DFT results

Within r2SCAN+rVV10, an O atom (in GaHO; bonded to H and Ga, and to Hf of the surface) of the adsorbed product of the step O-H* + O-Ga(OH)2* → (O)2Ga(OH)* + H2O (earlier: GaMe3 binds at O-H and loses Me as CH4, then H2O replaces the grafted group's Me with OH, releasing CH4 (twice)) on hydroxylated monoclinic HfO2(-111), with 2.3 terminal OH and 2.3 bridging OH per nm² (coverage 0.76 per nm²) (remark: the product may have lower forms) is found to have an oxygen–hydrogen bond length of 0.97 angstrom, an oxygen–gallium bond length of 1.86 angstrom, an O–Hf bond length to the surface of 2.33 angstrom and a vertical offset Δz from the highest non-H atom of the pre-adsorption surface of 0.6 angstrom.